Calculated properties

Calculations on the dissociation of CH$_{3}$N* into CH$_{2}$N* and H* on N-terminated ε-TaN(10-11) with RPBE//rev-vdW-DF2 (remark: not checked against measurements) yield a reaction energy for separately adsorbed reactants and products of -0.15 eV.
Calculations on the reaction O-H* + O-SiH2I* → (O)2SiH2* + HI (later ligand exchange; following O-H* + SiH2I2 → O-SiH2I* + HI; the grafted Si is bonded to one O of the surface) on hydroxylated α-Al$_{2}$O$_{3}$(0001) with 15.3 bridging OH/nm² (1.37 nm² surface cell) with r2SCAN+rVV10 (remark: not checked against measurements; other bonds change too) yield an energy of reaction to the separated products of 0.95 eV.
Calculations on the reaction SiH2F* → SiHF* + H* on Si-terminated IrSi(011) (axes b < a < c) with optB88-vdW//rev-vdW-DF2 (remark: not checked against measurements) yield a reaction energy for separately adsorbed reactants and products of -0.26 eV.
With rev-vdW-DF2, we obtain for SiH$_{3}$CH$_{2}$CHCH$_{2}$* → CH$_{2}$CHCH$_{2}$* + SiH$_{3}$* on Si-terminated CoSi$_{2}$(111) (remark: not checked against measurements) a reaction energy for separately adsorbed reactants and products of -0.78 eV.
Calculations on the CCH$_{2}$CH$_{2}$CH(O)CHC + O → CCHCH$_{2}$CH(O)CHC + OH reaction with all species adsorbed on W(110) with optB88-vdW//rev-vdW-DF2 (remark: not checked against measurements) yield a reaction energy for separately adsorbed reactants and products of 1.05 eV.
With RPBE//r2SCAN+rVV10, we obtain for the etch step *AlF + *NH + HCl(g) → *AlF-Cl + *NH-H (HCl splitting its H-Cl bond over AlF and NH) on AlN(10-10), with one F on each top Al and one H on each top N (0.93 nm² cell) (remark: not checked against measurements; other bonds change too) a net energy change from non-interacting reactants to product at the preferred site among those tested of 2.15 eV.
Calculations on the reaction Ti-O + H2O → Ti-OH + H-O of one molecule with one Ti-O bond in TiO$_{2}$ (amorphous) (for one 1.88 Å Ti–O bond chosen for its low-energy transition state, attacked Ti coordinated by 5 O, leaving O by 3 Ti, Ti–O–Ti angles 101° and 127° to that bond) with rev-vdW-DF2 on r2SCAN+rVV10 geometries (remark: the same calculation in r2SCAN+rVV10 missed its lab check on reaction energies; a learned potential made the glass; other bonds change too; the search is unsure in glasses with a metal; the attacked bond doesn't fully break) yield an energy of reaction from the separated gas molecule and glass, negative when energetically favored of -0.38 eV.
With r2SCAN+rVV10//rev-vdW-DF2, we obtain for HF(ads) + O(ads) → OH(ads) + F(ads) on Si-terminated tetragonal WSi$_{2}$(112) (remark: not checked against measurements; the surface itself rearranges) a reaction energy for separately adsorbed reactants and products of -2.10 eV.
Calculations on the reaction Al(C2H5)3F* → Al(C2H5)3* + F* on Al-terminated Al3Ta(110) with rev-vdW-DF2 (remark: this method puts whole depositions too far uphill) yield a reaction energy for separately adsorbed reactants and products of 0.08 eV.
With r2SCAN+rVV10, we obtain for the etch step COF2(g) → COF (on 1 Ga and 1 O) + F (on 2 Zn) (COF2 breaking its C-F bond) on clean amorphous InGaZnO$_{4}$ surface (1.16 nm² surface cell) (remark: not checked against measurements; one patch of a glass that a learned potential made) a reaction energy from separated reactants to product of -1.94 eV.
With RPBE//r2SCAN+rVV10, we obtain for the reaction SiH2* → SiH* + H* (decomposition of an adsorbed fragment; the group's H moves to a surface Si atom that is two bonds from its site) bridging the two atoms of one dimer (Si and Si) on otherwise clean Si(001)-2×1, with one C atom in the nearest like top site that isn't bonded to the site (2.36 nm² cell) (remark: not checked against measurements) a ΔE$_{r}$ (product at best site found) of -0.31 eV.
Calculations on the reaction cyclo[CH(SiI)CHCHCHCH]* → cyclo[CH(Si)CHCHCHCH]* + I* on Si-terminated hexagonal MoSi2(10-11) with r2SCAN+rVV10//rev-vdW-DF2 (remark: not checked against measurements; the surface itself rearranges) yield a reaction energy for separately adsorbed reactants and products of -0.65 eV.
Calculations on H$_{2}$O_ads → OH_ads + H_ads on aluminum-terminated RuAl(100) with r2SCAN+rVV10//rev-vdW-DF2 (remark: not checked against measurements) yield a reaction energy for separately adsorbed reactants and products of -0.75 eV.
With rev-vdW-DF2, we obtain for the dissociation of adsorbed CH$_{3}$C(CH)OH into adsorbed CH$_{2}$C(CH)OH and H on Rh(111) (remark: not checked against measurements) a reaction energy for separately adsorbed reactants and products of -0.16 eV.
With r2SCAN+rVV10//rev-vdW-DF2, we obtain for CH$_{3}$N(C)CH$_{2}$CN(CH)CH$_{3}$* → CH$_{3}$N(C)CH$_{2}$CNCH$_{3}$* + CH* on Ni(111) (remark: not checked against measurements) a reaction energy for separately adsorbed reactants and products of -0.81 eV.
With PBE0-D3(BJ) on r2SCAN+rVV10 geometries, we obtain for the reaction Si-C + HF → Si-F + H-C of one molecule with one Si-C bond in SiCO glass without hydrogen (carbon content 9 at.%, represented by Si$_{42}$C$_{10}$O$_{64}$) (single typical site, bond length 1.89 Å, target Si coordination: 2 O and 2 C, leaving C coordination: 4 Si, angles to the bond at C: 82°, 112°, 120°) (remark: the same calculation in r2SCAN+rVV10 missed its lab check on reaction energies; the glass is a bond-switching model) an energy of reaction from the separated gas molecule and glass, negative when energetically favored of -0.21 eV.
Calculations on the reaction BH* → B* + H* on Ru(10-15) with RPBE//rev-vdW-DF2 (remark: not checked against measurements) yield a reaction energy for separately adsorbed reactants and products of -0.26 eV.
Calculations on Mo(NH)Cl3* → Mo(HCl)NCl2* on the Mo/N-terminated β-Mo2N(001) surface with r2SCAN+rVV10//rev-vdW-DF2 (remark: this method puts whole depositions too far uphill; the program warned about an electronic state; a bond is so stretched that an adsorbate may be little more than its pieces) yield a reaction energy for separately adsorbed reactants and products of 2.15 eV.
With optB88-vdW//rev-vdW-DF2, we obtain for dissociation of adsorbed CH$_{3}$OH into CH$_{2}$OH* and H* on Si-terminated C54 TiSi$_{2}$(111) (remark: not checked against measurements) a reaction energy for separately adsorbed reactants and products of 0.22 eV.
Calculations on the reaction Al(CH3)2* + TiBr4* → Al(CH3)2Br* + TiBr3* on Al-terminated γ-TiAl(110) with RPBE//rev-vdW-DF2 (remark: this method puts whole depositions too far uphill; may include the slab's own magnetism) yield a reaction energy for separately adsorbed reactants and products of -0.15 eV.
Calculations on the reaction Ge (second layer) + Si (top layer) → Ge (top layer) + Si (second layer) (direct exchange between the top two layers; the two bonded atoms swap places directly, with no adatom or vacancy to help) on Cl-covered Si(001)-2×1, strained by −1.5% in its plane (2.29 nm² cell) with RPBE//r2SCAN+rVV10 (remark: not checked against measurements) yield a reaction energy (negative = exothermic) of 0.28 eV.
Calculations on the reaction Rh(acac)2* → Rh(acac)* + acac* on Si-terminated MnP-type RhSi(011) (axes b < a < c) (acac: acetylacetonate) with r2SCAN+rVV10//rev-vdW-DF2 (remark: this method puts whole depositions too far uphill) yield a reaction energy for separately adsorbed reactants and products of -0.89 eV.
Calculations on cyclo[CH(SiI)CHCHCHCH]* → cyclo[CH(Si)CHCHCHCH]* + I* on Co/Si-terminated CoSi(100) with rev-vdW-DF2 (remark: not checked against measurements) yield a reaction energy for separately adsorbed reactants and products of 0.29 eV.
Calculations on the reaction Ti(N(CH3)2)(NH2)(Cp)* → Ti(HN(CH3)2)Cp(NH)* on N/Ti-terminated TiN(100) with r2SCAN+rVV10//rev-vdW-DF2 (remark: this method puts whole depositions too far uphill) yield a reaction energy for separately adsorbed reactants and products of 1.25 eV.